First-principles data

When a (010)-oriented surface of AGS (AgGaS₂) (Pna2₁) (slab thickness = 11.9 Å) is calculated with PBEsol, the surface energy σ is 0.4 J/m^2.

When CdGePAs(010) surface (Cc) (slab thickness = 4.1 Å) is calculated with r2SCAN, the surface energy σ is 0.5 J/m^2.